Calculated properties

CH3CHCH adsorbate on Ir(100)
functional: rev-vdW-DF2
remark: some starts fell apart, so it may be short-lived
net atoms-in-molecules (AIM) charge of the adsorbate: -0.21 e
work-function difference between the surface with and without the adsorbate, one adsorbate per 1.19 nm²: -0.60 eV
upper end of the adsorbate's harmonic vibrational spectrum: 3020 cm-1